defect chalcopyrite HgIn2Te4 (space group I-4) / r2SCAN+rVV10 / crystallographic density Dx: 6.35 g/cm^3 / energy relative to competing phases: -16 meV per atom / crystal binding energy relative to isolated atoms: 2.67 eV atom⁻¹; vs measured: density 6.595 g/cm³ (tetragonal, chalcopyrite type, calculated from lattice parameters)
La3Sc (space group Pm-3m), (110) surface / DFT-PBE / surface formation energy: 0.87 J/m²
spinel ZnCo2O4, (100) facet, alternative slab cut, spin polarization off / DFT-r2SCAN (remark: may be polar) / surface formation energy: 2.21 J/m²
Ac3SbSe3 (space group C2) / an optimally tuned hybrid with spin-orbit coupling / theoretical band-gap energy: 1.17 eV
CuZrGeTe3 (space group R3m) / r2SCAN+rVV10 (remark: the magnetic order is undecided) / net magnetic moment μ: 0.00 μB/atom
ZrTiCo2 (space group Fm-3m) / DFT-r2SCAN / theoretical band-gap energy: 0.00 eV
Si: silicon with 2 N and 1 H added, in charge state +1, structure d906ce / PBEsol / E − E_start: 0.78 eV
CdZnP2O7 (space group C2) / DFT-r2SCAN / E_form: -2.15 eV atom⁻¹
ThCu2P2 (space group P-3m1), (01-11) facet / DFT-r2SCAN / surface formation energy: 0.70 J/m²
SrSnS3 (space group Pnma), H_i / r2SCAN, against HSE06's band edges / deepest defect level measured from the nearest band edge: 0.07 eV / donor level below the CBM: 0.07 eV / interstitial hydrogen acceptor energy EA − EV: 1.60 eV
MgReF6 (space group R-3) / DFT-r2SCAN (remark: the magnetic order is undecided) / net magnetic moment μ: 0.38 μB/atom
Cs2Pd3PtSb4 (space group P2), (001) facet / r2SCAN+rVV10 / surface formation energy: 0.38 J/m²
Rh(HF2)3 (space group R-3) / r2SCAN+rVV10 / E_form: -1.69 eV atom⁻¹
ZrSe3 (space group P21/m) / vdW-DF-cx / net magnetic moment μ: 0.00 μB/atom
SrYSi4N7 (space group P6_3mc) / DFT-r2SCAN / crystallographic density Dx: 4.18 g/cm^3 / energy relative to competing phases: -3 meV per atom / crystal binding energy relative to isolated atoms: 5.94 eV atom⁻¹
BaNi2B2C (space group I4/mmm) / DFT-r2SCAN / E_form: -0.09 eV atom⁻¹
ZnSb2F12 (space group R-3) / r2SCAN+rVV10 / self-trapping energy EST of a hole: 1.45 eV / energy of the self-trapped hole level above the valence band maximum: 3.43 eV
ZrNiAl (space group P-62m) / DFT-r2SCAN / theoretical band-gap energy: 0.00 eV
ThOsSi (space group Pnma) / DFT-r2SCAN / net magnetic moment μ: 0.00 μB/atom
Be(NH2)2 (space group I-42d) / DFT-r2SCAN / crystallographic density Dx: 1.37 g/cm^3 / crystal binding energy relative to isolated atoms: 3.85 eV atom⁻¹
GaSe, doped with 10^16.6 cm⁻³ Cd and 10^20.7 cm⁻³ Te, grown at 900 °C with anion share 1 / r2SCAN / log10 of the p-type carrier density in 1/cm³: 16.44 / log10 of the compensating charge concentration in cm⁻³: 14 / chemical potential excess over saturation: -0.0845 eV
CaCuN (space group P4_2/mmc), (102) facet / DFT-r2SCAN / surface formation energy: 1.40 J/m²
Ni2FeTe2 (space group P2_1/m) / DFT-r2SCAN / net magnetic moment μ: 0.00 μB/atom
PbAsO3Cl (space group R-3) / HSE06+D3 / E_form: -1.32 eV atom⁻¹